Computed values

Within r2SCAN on HSE06 geometries, a complex of the N self-interstitial and substitutional Ge on the Ga site in α-gallium mononitride (charge +1, spin 1/2, about C1 symmetry, nucleus: Ga with 4 N at 1.90 to 1.93 Å, 1.9 Å from the atom with the most spin) (remark: the isotropic part lacks core polarization; in a test radical the isotropic part was over 25% off the all-electron value) is found to have a Fermi contact term for ⁶⁹Ga of 5.56 MHz and an anisotropic part (A∥ − a_iso)/2 of the ⁶⁹Ga hyperfine interaction of 8.96 MHz.